Simulation summary

When TiSn3S4Te2Se2 (#8) is calculated with DFT (PBEsol) (remark: doubtful), the atomic volume is 25.6 Å^3/atom.
We ran DFT (r2SCAN) on a neutral Mn vacancy in MnCoSb6 (C2/m) (32-atom cell) and found that its density of states N(E) averaged over approximately E_F ± 0.4 eV is 0.348 states/eV per atom, its spin polarization near the Fermi level is -37.37 %, its net spin magnetization integrated over the cell is 7.358 Bohr magnetons and its maximum local spin moment is 2.905 Bohr magnetons.
We ran DFT (r2SCAN) on GaVC2 (#156) (remark: doubtful: it relaxed to a cell whose proportions differ from the given one's by over 8%) and found that its density of states N(E) averaged over approximately E_F ± 0.4 eV is 0.280 states/eV per atom.
When V_La^{0} (site 2 of 3) in La4Se3O4 (#38) (33-atom cell) is calculated with DFT (PBEsol), the mean outward relaxation of the nearest neighbours around the defect is 0.351 Å and the maximum host-atom displacement Δr_max is 0.432 Å.
When the (11-20) surface of InAl2As3 (P3m1) (4.1 Å film) is calculated with DFT (PBEsol), the ionization potential (IP) is 5.49 eV.
We ran DFT (PBE) on Ag_Cu in Ru3Cu (#187) (25% Ag) and found that its cell length a is 2.713 Å, its c lattice constant is 8.690 Å, its average distance from the impurity site to the 12 nearest atoms is 2.740 Å and its ΔV_atom/V_atom is 2.254 %.
We ran MACE-MPA-0 (machine-learned potential) on Be2AlGa3O8 (#6) and found that its ΔE_f is -2.44 eV atom⁻¹.
When Ba6N2BiAs (#225) is calculated with DFT (r2SCAN), the atomic volume is 32.9 Å^3/atom.